First-principles data

r²SCAN+rVV10 gives the reaction Al-O + H2O → Al-OH + H-O of one molecule with one Al-O bond in amorphous Al2SiO5 (at one 1.81 Å bond picked as typical, with the attacked Al bonded to 4 O, and the leaving O to 3 Al at angles of 110° and 115° to the bond) (remark: a learned potential made the glass) a calculated gap of the cell at Γ (before the molecule comes) of 4.63 eV and a calculated gap of the cell at Γ (with the molecule beside it, before it reacts) of 4.55 eV.
PBE0-D3(BJ) on r²SCAN+rVV10 geometries predicts that the reaction Si-O + HF → Si-F + H-O of one molecule with one Si-O bond in fluorosilicate glass (SiOF) with 7 atomic percent fluorine (model composition Si36F8O68) (one bond chosen as representative, 1.62 Å long, coordination 4 O at the attacked Si and 2 Si at the leaving O, angle at that O 150°) (remark: the glass is a bond-switching model) has a calculated gap of the cell at Γ (before the molecule comes) of 8.47 eV, a calculated gap of the cell at Γ (with the molecule beside it, before it reacts) of 8.48 eV, a calculated gap of the cell at Γ (at the transition state) of 8.30 eV and a calculated gap of the cell at Γ (in the product) of 8.36 eV.
PBE0-D3(BJ) on r²SCAN+rVV10 geometries predicts that the reaction Si-O + H2 → Si-H + H-O of one molecule with one Si-O bond in BPSG (Si28B6P4O75 model, Si:B:P = 14:3:2) (single reaction site picked for a low TS: breaking bond 1.6 Å, first shell of attacked Si 4 O, first shell of leaving O 2 Si, angle at leaving atom 149°) (remark: the glass is a bond-switching model; a higher saddle may lie on the way) has a calculated gap of the cell at Γ (at the transition state) of 7.15 eV.
PBE0-D3(BJ) on r²SCAN+rVV10 geometries predicts that the reaction Si-N + NH3 → Si-NH2 + H-N of one molecule with one Si-N bond in a-SiOCN containing 11 at.% H (Si40O40N18C10H14 cell) (at one 1.75 Å bond picked for a low transition state and for a low product, with the attacked Si bonded to 2 O and 2 N, and the leaving N to 3 Si at angles of 125° and 126° to the bond) (remark: the glass is a bond-switching model) has a calculated gap of the cell at Γ (before the molecule comes) of 6.04 eV, a calculated gap of the cell at Γ (with the molecule beside it, before it reacts) of 6.04 eV, a calculated gap of the cell at Γ (at the transition state) of 6.05 eV and a calculated gap of the cell at Γ (in the product) of 6.04 eV.
PBE0-D3(BJ) on r²SCAN+rVV10 geometries gives the reaction Si-H + H2 → Si-H + H2 of one molecule with one Si-H bond in hydrogenated amorphous silicon, with 10% H (modelled as H12Si108) (at one 1.5 Å bond picked for a low transition state, with the attacked Si bonded to 1 H and 3 Si, and the leaving H to 1 Si) (remark: a learned potential made the glass) a calculated gap of the cell at Γ (before the molecule comes) of 2.44 eV, a calculated gap of the cell at Γ (with the molecule beside it, before it reacts) of 2.40 eV and a calculated gap of the cell at Γ (in the product) of 2.44 eV.
r²SCAN+rVV10 predicts that the reaction B-N + H2 → B-H + H-N of one molecule with one B-N bond in a-BN with sp² hybridization (a single typical 1.46 Å bond between the attacked B (bound to 3 N) and the leaving N (bound to 3 B, angles to the bond 119° and 129°)) (remark: the glass is a bond-switching model; the attacked bond doesn't fully break) has a calculated gap of the cell at Γ (at the transition state) of 2.36 eV and a calculated gap of the cell at Γ (in the product) of 2.28 eV.
r²SCAN+rVV10 predicts that the reaction Si-N + HBr → Si-Br + H-N of one molecule with one Si-N bond in a-Si2N2O (cleavage of one typical 1.78 Å bond between the attacked Si (bonded to 1 O, 3 N) and N (bonded to 3 Si, at 123° and 123° to the cleaved bond)) (remark: a learned potential made the glass; the molecule splits at another bond first; the attacked bond doesn't fully break) has a calculated gap of the cell at Γ (in the product) of 3.60 eV.
PBE0-D3(BJ) on r²SCAN+rVV10 geometries gives the reaction Al-O + H2 → Al-H + H-O of one molecule with one Al-O bond in amorphous Al2O3 (at one 1.79 Å bond picked as typical, with the attacked Al bonded to 5 O, and the leaving O to 3 Al at angles of 121° and 129° to the bond) (remark: a learned potential made the glass) a calculated gap of the cell at Γ (before the molecule comes) of 6.29 eV and a calculated gap of the cell at Γ (with the molecule beside it, before it reacts) of 6.40 eV.
PBE0-D3(BJ) on r²SCAN+rVV10 geometries gives the reaction La-O + HF → La-F + H-O of one molecule with one La-O bond in a-LaAlO3 (site: one bond selected for low TS energy, length: 2.79 Å, attacked La neighbours: 6 O, leaving O neighbours: 4 La, angles to the bond at O: 87°, 127°, 130°) (remark: a learned potential made the glass; the molecule falls apart with no barrier; the attacked bond doesn't fully break) a calculated gap of the cell at Γ (in the product) of 6.14 eV.
PBE0-D3(BJ) on r²SCAN+rVV10 geometries predicts that the reaction B-O + H2O → B-OH + H-O of one molecule with one B-O bond in BSG (Si30B8O72, B:Si = 4:15) (attack on B with 3 O ligands, at one bond of length 1.36 Å selected for a low TS, leaving O attached to 1 B and 1 Si at 141° relative to the bond) (remark: the glass is a bond-switching model) has a calculated gap of the cell at Γ (before the molecule comes) of 8.24 eV, a calculated gap of the cell at Γ (with the molecule beside it, before it reacts) of 7.83 eV, a calculated gap of the cell at Γ (at the transition state) of 8.18 eV and a calculated gap of the cell at Γ (in the product) of 8.34 eV.
PBE0-D3(BJ) on r²SCAN+rVV10 geometries gives the reaction Si-OH + HF → Si-F + H2O of one molecule with one Si-OH bond in SiO2 glass with six Si atoms per OH group (represented by Si36O75H6) (attack at Si with 4 O nearest neighbors, breaking a typical 1.61 Å bond to O, which has 1 H and 1 Si as neighbors and a bond angle of 127°) (remark: the glass is a bond-switching model; the highest of 2 saddles) a calculated gap of the cell at Γ (at the transition state) of 8.02 eV.
r²SCAN+rVV10 gives the reaction P-O + HF → P-F + H-O of one molecule with one P-O bond in phosphosilicate glass (PSG) with P:Si = 1:8 (Si32P4O74 model) (at a representative 1.55 Å P–O bond, attacked P coordinated by 4 O, leaving O by 1 P and 1 Si, P–O–Si angle 147°) (remark: the glass is a bond-switching model) a calculated gap of the cell at Γ (before the molecule comes) of 5.77 eV, a calculated gap of the cell at Γ (with the molecule beside it, before it reacts) of 5.95 eV and a calculated gap of the cell at Γ (in the product) of 5.97 eV.
r²SCAN+rVV10 predicts that the reaction Si-CH3 + H2O → Si-OH + CH4 of one molecule with one Si-CH3 bond in Si30C10O55H30 supercell representing OSG (SiCOH) with 1 terminal methyl per 3 Si (for one 1.83 Å Si–C bond selected for low product energy, attacked Si coordinated by 3 O and 1 C, leaving C by 3 H and 1 Si, at 109°, 112° and 113° to the breaking bond) (remark: the glass is a bond-switching model) has a calculated gap of the cell at Γ (before the molecule comes) of 6.16 eV, a calculated gap of the cell at Γ (with the molecule beside it, before it reacts) of 5.76 eV, a calculated gap of the cell at Γ (at the transition state) of 5.50 eV and a calculated gap of the cell at Γ (in the product) of 6.22 eV.
PBE0-D3(BJ) on r²SCAN+rVV10 geometries predicts that the reaction Si-H + H2O → Si-OH + H2 of one molecule with one Si-H bond in amorphous hydrogenated silicon carbide (a-SiC:H) containing 42 at.% hydrogen (Si40C44H60 model) (for one representative 1.48 Å bond, attacked Si with Si–H 1.48 Å and Si–C 1.92, 1.93 and 2.03 Å, leaving H bonded to 1 Si) (remark: the glass is a bond-switching model) has a calculated gap of the cell at Γ (before the molecule comes) of 4.47 eV, a calculated gap of the cell at Γ (with the molecule beside it, before it reacts) of 4.48 eV, a calculated gap of the cell at Γ (at the transition state) of 4.41 eV and a calculated gap of the cell at Γ (in the product) of 4.47 eV.
PBE0-D3(BJ) on r²SCAN+rVV10 geometries predicts that the reaction Si-C + H2 → Si-H + H-C of one molecule with one Si-C bond in amorphous SiCN:H dielectric whose H atomic fraction is 39% (represented by Si36N22C28H54) (at one 1.89 Å Si–C bond selected for a low-energy product, attacked Si coordinated by 1 H, 1 N and 2 C, leaving C by 1 H and 3 Si at 90°, 110° and 146° to that bond) (remark: the glass is a bond-switching model) has a calculated gap of the cell at Γ (before the molecule comes) of 5.49 eV, a calculated gap of the cell at Γ (with the molecule beside it, before it reacts) of 5.59 eV, a calculated gap of the cell at Γ (at the transition state) of 5.50 eV and a calculated gap of the cell at Γ (in the product) of 5.56 eV.
PBE0-D3(BJ) on r²SCAN+rVV10 geometries predicts that the reaction In-O + H2O → In-OH + H-O of one molecule with one In-O bond in a-InGaZnO4 (single representative site, r(In–O) = 2.19 Å, 6 O on the attacked In, 4 In on the leaving O, angles to the bond 108°/112°/139°) (remark: a learned potential made the glass) has a calculated gap of the cell at Γ (before the molecule comes) of 3.42 eV and a calculated gap of the cell at Γ (with the molecule beside it, before it reacts) of 3.43 eV.